Computed values

formula  space group  case  functional  remark  result
BeZn6S4Te3  Cm, no. 8  -  DFT (PBEsol)  -  calculated widest gap near the Fermi level 1.013 eV; calculated gap between filled and empty levels 1.013 eV
U2SbN2  I4/mmm  (101) surface, 7.3 Å film  HISS  doubtful: it includes the strain energy of another functional's geometry  surface energy 0.98 J/m2
HfZrAsP  P63mc  Sb substituting for P, 1 in 8  rev-vdW-DF2  -  density of states within about 0.4 eV of the Fermi level 0.304 states/eV per atom
Ta3In2Se6 (10-11) surface  R32, no. 155  10.1 Å thick layer  DFT (PBEsol)  -  surface energy 1.01 J/m2
CdGa2SnO6  C2/c, no. 15  Sn-site In, 1 of 4 replaced  r2SCAN meta-GGA  -  net spin moment of the cell 1 μB; largest spin moment on one atom 0.254 μB
Rb12In11GeAs12  Cm, no. 8  -  r²SCAN+rVV10  -  calculated widest gap near the Fermi level 0.242 eV; calculated gap between filled and empty levels 0.000 eV
Rb10CuAuO4Te2  I4/mmm, no. 139  -  HSE06 hybrid DFT  -  median energy of the optical transitions 7.254 eV
Rb2H2SeO2Cl4  Cmc21  neutral Li interstitial, 44-atom cell  HSE06 hybrid DFT  doubtful  calculated widest gap near the Fermi level 2.129 eV
Ta5Cu4Ge4 (101) surface  I4/m, no. 87  6.9 Å thick layer  r²SCAN+SOC  -  density of states within about 0.2 eV of the Fermi level 0.481 states/eV per atom
Fe4Ni5  I4/mmm  -  MACE-MPA-0 (machine-learned potential)  -  bulk modulus 181 GPa
Ca2AuN  Cmcm, no. 63  -  DFT (PBEsol)  -  energy of formation -0.85 eV/atom
CaTaNO2  Pmc21  -  MACE-MPA-0 (machine-learned potential)  -  shear modulus (Hill average) 55.49 GPa; Young's modulus (Hill average) 144.2 GPa; Poisson's ratio (Hill average) 0.299; longitudinal speed of sound in a polycrystal 5.330 km/s; transverse speed of sound in a polycrystal 2.853 km/s; elastic Debye temperature 403.4 K
L12-ordered CoPt3  -  Pt-site Au, 1 of 24 replaced  PET-OMat-S (machine-learned potential)  -  substitution energy 0.52 eV
AuAl  P-31m  -  HSE06 hybrid DFT  -  density of states within about 0.4 eV of the Fermi level 0.166 states/eV per atom
CuGaSn2O6  R3  neutral Cu-on-Ga antisite, 40-atom cell, from the pure elements  SevenNet-l3i5 (machine-learned potential)  -  defect formation energy 2.37 eV
ZrTaN3 (100) surface  Pnma, no. 62  8.6 Å thick layer  r²SCAN+D3(BJ)-ATM  -  electron affinity 4.65 eV